## tetragonal BiTa (P4/nmm, #129)
DFT (PBE) results
enthalpy of formation: 0.12 eV per atom